Simulation summary

LiO3P (space group R-3, no. 148) was studied in r2SCAN+rVV10, where its total magnetic moment per atom equals 0.0 μ_B/atom.
Within r2SCAN+rVV10, GeSe3Sn (space group Cmc2_1, no. 36) is found to have a total magnetic moment per atom of 0.0 μ_B/atom.
Pd3Be (space group I-42m) was studied in r2SCAN, where its total magnetic moment per atom equals 0.0 μ_B/atom.
Br3CaISr (space group P2_1, no. 4) was studied in r2SCAN+rVV10, where its total magnetic moment per atom equals 0.0 μ_B/atom.
Bi5RbTe8 (space group C2/m, no. 12) was studied in r2SCAN+rVV10, where its total magnetic moment per atom equals 0.0 μ_B/atom.
Within r2SCAN, pyroxene CaGe2O6Zn is found to have a total magnetic moment per atom of 0.0 μ_B/atom.
Within HSE06, As4CdSi2Zn (space group I-4, no. 82) is found to have a total magnetic moment per atom of 0.0 μ_B/atom.
Within r2SCAN, Bi2RhZr6 (space group P-62m, no. 189) is found to have a total magnetic moment per atom of 0.0 μ_B/atom.
BeNbSi (space group P-6m2, no. 187) was studied in PBE, where its total magnetic moment per atom equals 0.0 μ_B/atom.
BaH3Pd (space group I4/mcm, no. 140) was studied in r2SCAN, where its total magnetic moment per atom equals 0.0 μ_B/atom.
Within r2SCAN+rVV10, Cu2NiSn (space group F-43m, no. 216) is found to have a total magnetic moment per atom of 0.0 μ_B/atom.
Within r2SCAN, CLu3Sb (space group Pm-3m, no. 221) is found to have a total magnetic moment per atom of 0.0 μ_B/atom.
GaGeNb (space group Cmcm, no. 63) was studied in r2SCAN, where its total magnetic moment per atom equals 0.0 μ_B/atom.
ReSi4V (space group F222, no. 22) was studied in r2SCAN, where its total magnetic moment per atom equals 0.0 μ_B/atom.
Within r2SCAN+rVV10, CdI2-type GeI2 (space group P-3m1) is found to have a total magnetic moment per atom of 0.0 μ_B/atom.
Ga2PaRh (space group Cmcm, no. 63) was studied in r2SCAN, where its total magnetic moment per atom equals 0.0 μ_B/atom.
Within r2SCAN, AcBiSe (space group I4/mmm, no. 139) is found to have a total magnetic moment per atom of 0.0 μ_B/atom.
Within r2SCAN+rVV10, Bi2CdTe4 (space group R-3m, no. 166) is found to have a total magnetic moment per atom of 0.0 μ_B/atom.
Within r2SCAN, In2Se3 (space group P31m, no. 157) is found to have a total magnetic moment per atom of 0.0 μ_B/atom.
Within r2SCAN, S2SeZr2 (space group Immm, no. 71) is found to have a total magnetic moment per atom of 0.0 μ_B/atom.
AlBr2ScSe2 (space group P-3m1, no. 164) was studied in r2SCAN+D4, where its total magnetic moment per atom equals 0.0 μ_B/atom.
AlBe2CuTe4 (space group I-4, no. 82) was studied in r2SCAN+rVV10, where its total magnetic moment per atom equals 0.0 μ_B/atom.
Within r2SCAN+U, CrLiO2 (space group P4/mmm, no. 123) is found to have a total magnetic moment per atom of 0.0 μ_B/atom.
F6Li2Ni (space group P-31m, no. 162) was studied in r2SCAN+U, where its total magnetic moment per atom equals 0.0 μ_B/atom.
Within r2SCAN, Mn3O6Sb4Sm6 (space group Immm, no. 71) (remark: 4f moments left out) is found to have a total magnetic moment per atom of 0.0 μ_B/atom.
Within r2SCAN+rVV10, LiBaAs (space group P-6m2) is found to have a total magnetic moment per atom of 0.0 μ_B/atom.
RbKS (space group Pnma) was studied in r2SCAN+rVV10, where its total magnetic moment per atom equals 0.0 μ_B/atom.
Within r2SCAN, RhIr3Al4 (space group P4/mmm) is found to have a total magnetic moment per atom of 0.0 μ_B/atom.
Within r2SCAN, LaPd2Si6Y (space group P4mm, no. 99) is found to have a total magnetic moment per atom of 0.0 μ_B/atom.
Li2SbTe5 (space group P4/mmm, no. 123) was studied in PBEsol, where its total magnetic moment per atom equals 0.0 μ_B/atom.
ZnGa2GeO6 (space group R3) was studied in r2SCAN, where its total magnetic moment per atom equals 0.0 μ_B/atom.
Within LDA, Ca2NNa (space group P6_3/mmc, no. 194) is found to have a total magnetic moment per atom of 0.0 μ_B/atom.